Simulation summary

Al4AgCo2Ir (R-3m), (11-20) facet, 6.3 Å thick film
functional: DFT (PBEsol)
remark: doubtful
density of states within about 0.2 eV of the Fermi level: 0.632 states/eV per atom

Si4C3Ge (Pmm2), N-for-C substitution (N_C) (site 2 of 2), substitution level 1/12
functional: DFT (LDA)
remark: doubtful: it includes the strain energy of another functional's geometry
substitution energy: -1.83 eV

SnAu (Pnma), (001) facet, 5.6 Å thick film
functional: DFT (r2SCAN)
surface energy: 0.50 J/m2

Al2Cr3WC2 (P3m1)
functional: DFT (PBEsol)
lowest optical phonon at the zone centre (negative if imaginary): 83.25 cm⁻¹

Nb8W (I4/mmm), (110) surface, 20.8 Å film
functional: GAM
density of states within about 0.2 eV of the Fermi level: 1.324 states/eV per atom

LaMg2Ca (Fm-3m), neutral Mg monovacancy (V_Mg), 32-site supercell
functional: MS0
density of states within about 0.4 eV of the Fermi level: 0.839 states/eV per atom

ZnBaSi (P63/mmc), (11-20) facet, 4.3 Å thick film
functional: DFT (r2SCAN)
surface energy: 0.72 J/m2

InAlSe3 (R3m)
functional: LDA+SOC
mean electron effective mass: 0.11 m_e